Simulation summary

1. moissanite-6H (silicon carbide), pressure 12 GPa, P63mc form 2 before optimization: PBEsol relative enthalpy ΔH vs. the P63mc polymorph (form 1) 0.230 meV/atom